ordered Si0.875Ge0.125 (Cm) was studied in LDA (remark: doubtful: it includes the strain energy of another functional's geometry), where its mixing enthalpy (reference states: Si and Ge, both in space group P63/mmc) equals 5.916 meV/atom.